Nb2CuAl3 (R-3m) was studied in r²SCAN+rVV10, where its K0 equals 166 GPa. Within r²SCAN, CuZnScTe3 (C2/m) is found to have a K0 of 39 GPa. Within r²SCAN, BaIrGa3 (Imma) is found to have a K0 of 85 GPa. Within r²SCAN+rVV10, Zr3AsTe3 (P21/m) is found to have a K0 of 61 GPa. HfCoBe (Pnma) was studied in r²SCAN, where its K0 equals 161 GPa. Within r²SCAN, Rb2MgTe2 (Ibam) is found to have a K0 of 17 GPa. luberoite (Pt5Se4) was studied in r²SCAN, where its K0 equals 144 GPa. Ba4Nb25O40 (P2/m) was studied in r²SCAN, where its K0 equals 186 GPa. rhombohedral BiAlO3 was studied in r²SCAN+rVV10, where its K0 equals 144 GPa. Co3Ni5 (P2/m) was studied in r²SCAN, where its K0 equals 220 GPa. Within r²SCAN, Ca2CuIn3 (Cm) is found to have a K0 of 50 GPa. Within r²SCAN, PrGeH (Cmcm) is found to have a K0 of 75 GPa. Sc7Al3 (Cmmm) was studied in r²SCAN, where its K0 equals 68 GPa. Sc2BiAs (P63/mmc) was studied in r²SCAN+rVV10, where its K0 equals 79 GPa. Y4Ge3 (I-43d) was studied in GGA-PBEsol, where its K0 equals 73 GPa. Pr3GaTe2 (C2/m) was studied in r²SCAN+rVV10, where its K0 equals 57 GPa.